DFT results

We ran r²SCAN+rVV10 on copper tin sulfide (Cu3SnS4) (space group I-42m, no. 121) and found that its net magnetic moment μ is 0.00 Bohr magnetons per atom.
We ran DFT (r2SCAN) on La2O2Te (space group I4/mmm, no. 139) and found that its net magnetic moment μ is 0.00 Bohr magnetons per atom.
When CaCO3 (space group P-1, no. 2) is calculated with hybrid DFT (HSE06), the net magnetic moment μ is 0.00 Bohr magnetons per atom.
When lanthanum bismuth oxide (La3BiO7) (space group Cmcm, no. 63) is calculated with hybrid DFT (HSE06), the net magnetic moment μ is 0.00 Bohr magnetons per atom.